Computed values

Within r2SCAN meta-GGA, monoclinic BiGdO3 [Cm] is found to have a nearest-neighbour Bi–O distance of 2.10 Å and a nearest-neighbour Gd–O distance of 2.24 Å. Within r2SCAN+U, paramontroseite VO2 is found to have a nearest-neighbour V–O distance of 1.86 Å. Within r2SCAN meta-GGA, tetragonal ZrY4N5 [I4/m] is found to have a nearest-neighbour Zr–N distance of 2.30 Å and a nearest-neighbour Y–N distance of 2.40 Å. rhombohedral PtSeS [R-3m] was studied in r2SCAN+rVV10, where its nearest-neighbour Pt–S distance equals 2.41 Å and its nearest-neighbour Pt–Se distance equals 2.49 Å. tetradymite (Bi2Te2S) was studied in r2SCAN+rVV10, where its nearest-neighbour Bi–S distance equals 3.01 Å and its nearest-neighbour Bi–Te distance equals 3.03 Å. Within r2SCAN+rVV10, patronite VS4 [C2/c] is found to have a nearest-neighbour spacing d(S–S) of 2.03 Å and a nearest-neighbour V–S distance of 2.38 Å. Within r2SCAN+rVV10, monoclinic Sb2S3 [P21/m] is found to have a nearest-neighbour Sb–S distance of 2.46 Å. Within r2SCAN+rVV10, rhombohedral InSbS2 [R-3m] is found to have a nearest-neighbour In–S distance of 2.60 Å and a nearest-neighbour Sb–S distance of 2.67 Å. Within r2SCAN meta-GGA, Ti4C3N [Pm-3m] is found to have a nearest-neighbour Ti–C distance of 2.15 Å and a nearest-neighbour Ti–N distance of 2.15 Å. Within r2SCAN+rVV10, rhombohedral SnGe3Te4 [R3m] is found to have a nearest-neighbour Ge–Te distance of 2.83 Å and a nearest-neighbour Sn–Te distance of 2.98 Å. trigonal Hg2SeS [P3m1] was studied in r2SCAN+rVV10, where its nearest-neighbour Hg–S distance equals 2.55 Å and its nearest-neighbour Hg–Se distance equals 2.64 Å. Within r2SCAN+rVV10, GdBr2Cl [C2/m] is found to have a nearest-neighbour Gd–Cl distance of 2.67 Å and a nearest-neighbour Gd–Br distance of 2.82 Å. orthorhombic BPS4 [I222] was studied in r2SCAN+rVV10, where its nearest-neighbour B–S distance equals 1.94 Å and its nearest-neighbour P–S distance equals 2.05 Å. Within r2SCAN meta-GGA, monoclinic WCa3O6 [P21/c] is found to have a nearest-neighbour W–O distance of 1.92 Å and a nearest-neighbour Ca–O distance of 2.27 Å. ThCr2Si2-type Ru2BaAs2 [I4/mmm] was studied in r2SCAN meta-GGA, where its nearest-neighbour Ru–As distance equals 2.42 Å and its nearest-neighbour Ba–As distance equals 3.49 Å. trigonal Pd2NiTe6 [P-31m] was studied in r2SCAN+rVV10, where its nearest-neighbour Ni–Te distance equals 2.59 Å and its nearest-neighbour Pd–Te distance equals 2.71 Å. Within r2SCAN meta-GGA, kesterite SnZnCu2Se4 is found to have a nearest-neighbour Cu–Se distance of 2.41 Å, a nearest-neighbour Zn–Se distance of 2.46 Å and a nearest-neighbour Sn–Se distance of 2.58 Å. Within r2SCAN meta-GGA, Sc6IrTe2 [P-62m] is found to have a nearest-neighbour Sc–Ir distance of 2.67 Å and a nearest-neighbour Sc–Te distance of 3.01 Å. Within r2SCAN+rVV10, O1-NiO2 [P-3m1] is found to have a nearest-neighbour Ni–O distance of 1.86 Å. rhombohedral MgSrSbBr [R-3m] was studied in r2SCAN+rVV10, where its nearest-neighbour Mg–Sb distance equals 2.87 Å and its nearest-neighbour Sr–Br distance equals 3.06 Å. rhombohedral InHgAsSe [R3m] was studied in r2SCAN+rVV10, where its nearest-neighbour Hg–As distance equals 2.57 Å, its nearest-neighbour In–As distance equals 2.62 Å and its nearest-neighbour In–Se distance equals 2.62 Å. Within r2SCAN+rVV10, Hg2CdS3 [Cc] is found to have a nearest-neighbour Cd–S distance of 2.53 Å and a nearest-neighbour Hg–S distance of 2.55 Å. hexagonal Ti5Si3 was studied in r2SCAN meta-GGA, where its nearest-neighbour spacing d(Ti–Ti) equals 2.55 Å and its nearest-neighbour Ti–Si distance equals 2.56 Å. metacinnabar (HgS) was studied in r2SCAN+rVV10, where its nearest-neighbour Hg–S distance equals 2.55 Å. monoclinic Bi2S3O12 [C2/c] was studied in r2SCAN meta-GGA, where its nearest-neighbour S–O distance equals 1.46 Å and its nearest-neighbour Bi–O distance equals 2.29 Å. Within r2SCAN meta-GGA, tetragonal SrN2 [I4/mmm] is found to have a nearest-neighbour spacing d(N–N) of 1.26 Å and a nearest-neighbour Sr–N distance of 2.52 Å. monoclinic Sn3O4 [P21/c] was studied in r2SCAN+rVV10, where its nearest-neighbour Sn–O distance equals 2.06 Å. Within r2SCAN meta-GGA, cubic CrN is found to have a nearest-neighbour Cr–N distance of 2.07 Å. ZnPdF6 [R-3] was studied in r2SCAN meta-GGA, where its nearest-neighbour Pd–F distance equals 1.92 Å and its nearest-neighbour Zn–F distance equals 2.01 Å. Within r2SCAN+rVV10, Sc4AsTe4 [C2/m] is found to have a nearest-neighbour Sc–As distance of 2.74 Å and a nearest-neighbour Sc–Te distance of 2.87 Å. Within r2SCAN+rVV10, triclinic NpHg2KBr8 [P-1] is found to have a nearest-neighbour Hg–Br distance of 2.51 Å, a nearest-neighbour Np–Br distance of 2.87 Å and a nearest-neighbour K–Br distance of 3.24 Å. Sc5As4Te [Immm] was studied in r2SCAN meta-GGA, where its nearest-neighbour Sc–As distance equals 2.65 Å and its nearest-neighbour Sc–Te distance equals 2.79 Å.